Simulation summary

[DFT-r2SCAN] Ag8Sc (#139), (100) slab, 8.6 Å slab (remark: doubtful): D(E) averaged from about 0.2 eV below to about 0.2 eV above EF = 0.506 states/eV per atom
[PBEsol+DMFT] AlCrTaC (#187): theoretical band gap = 0.00 eV
[DFT-HSE06] wurtzite-stannite ZnAg2GeS4, (110) slab, 10.2 Å slab: theoretical band gap = 2.57 eV; vs measured: bulk ZnAg2GeS4 (tetragonal, I-42m): band gap 2.5 eV
[DFT-r2SCAN] NiTeO2 (#166), N dopant on an O site, substitution level 1/16: unit-cell edge length a = 3.132 Å, length of lattice vector c = 18.53 Å, mean distance between the dopant and its 4 nearest neighbours = 2.023 Å, ΔV/V (per-atom volumes) = -0.628 %